## diamond cubic silicon, (Sb_Si + Au_Si) complex, spin magnetic moments of 2 and 1 μB in charge states 0 and -1, respectively
DFT-HSE06 results
remark: the spin is unsure; from an extrapolated curve; such barriers missed their lab check, and real ones can be far lower
Eb,n (classical, CC diagram, q = 0 before capture): 0.09 eV
classical thermal barrier for hole capture from the 1D configuration-coordinate model, starting charge state -1: 0.54 eV

## β-Si3N4 (P63/m), Hf on Si's site, net spin 0 μB at charge 0 and 1 μB at charge -1
DD-r2SCAN results
remark: such barriers missed their lab check, and real ones can be far lower
Eb,n (classical, CC diagram, q = 0 before capture): 0.26 eV
Marcus activation energy for electron capture by the defect in charge state 0: 0.09 eV

## α-quartz silicon dioxide (P3_221), O_i center, overall spin moment 1 μB when the defect charge is -1, 0 μB when it is -2, metastable arrangement when it is -1
HISS results
remark: from an extrapolated curve; such barriers missed their lab check, and real ones can be far lower
classical thermal barrier for hole capture from the 1D configuration-coordinate model, starting charge state -2: 1.63 eV

## m-hafnium dioxide, (N_i + H_i) complex, spin magnetic moments of 0 and 1 μB in charge states 0 and -1, respectively
HISS results
remark: a lower electronic state was found; one charge is never the lowest (negative U); from an extrapolated curve; such barriers missed their lab check, and real ones can be far lower
Eb,n (classical, CC diagram, q = 0 before capture): 0.30 eV
Marcus activation energy for electron capture by the defect in charge state 0: 0.18 eV

## 4H-silicon carbide (P6_3mc), (v_Si + v_C) complex, hexagonal C site plus cubic (k) Si site, M(q = -2) = 0 μ_B, M(q = -3) = 1 μ_B
DFT-HSE06 results
remark: such barriers missed their lab check, and real ones can be far lower
Eb,n (classical, CC diagram, q = -2 before capture): 0.09 eV
Marcus activation energy for electron capture by the defect in charge state -2: 0.08 eV

## IGZO (P2/m), (H_i + v_O) complex, cation-ordered structure, O site coordinated by 3 In + 1 Zn, average distance 2.12 Å, total magnetic moment 1 μB for q = +2 and 0 μB for q = +1, metastable configuration for q = +1
DFT-r2SCAN results
remark: one charge is never the lowest (negative U); the pair isn't bound at some charges; one vibration describes it poorly; such barriers missed their lab check, and real ones can be far lower
Eb,n (classical, CC diagram, q = +2 before capture): 0.05 eV
Marcus activation energy for electron capture by the defect in charge state +2: 0.05 eV
Marcus hole-capture barrier, q = +1: 0.02 eV

## beta-gallia (C2/m), C_O center, O site, CN = 3 (Ga), d_avg = 1.87 Å, M = 1 μB (q = +5), 0 μB (q = +4)
HISS results
remark: it has rearranged away from the named sites; the same atoms are lower as another defect; an unsure charge correction; one vibration describes it poorly; the host also self-traps holes; such barriers missed their lab check, and real ones can be far lower
classical thermal barrier for hole capture from the 1D configuration-coordinate model, starting charge state +4: 0.03 eV
Marcus hole-capture barrier, q = +4: 0.08 eV

## baddeleyite (zirconium oxide), Li_Zr center, spin magnetic moments of 1 and 0 μB in charge states -2 and -3, respectively
DFT-r2SCAN results
remark: one charge is never the lowest (negative U); the host also self-traps holes; from an extrapolated curve; such barriers missed their lab check, and real ones can be far lower
classical thermal barrier for hole capture from the 1D configuration-coordinate model, starting charge state -3: 0.01 eV
Marcus hole-capture barrier, q = -3: 0.04 eV